| crystal | symmetry | method | remark | enthalpy of mixing ΔH<sub>mix</sub> from the R3 end members Na<sub>2</sub>YAgI<sub>6</sub> and Na<sub>2</sub>YAgBr<sub>6</sub> [meV atom⁻¹] |
|---|---|---|---|---|
| AgYNa<sub>2</sub>IBr<sub>5</sub> | P1 | r²SCANh | doubtful: it includes the strain energy of another functional's geometry | -0.092 |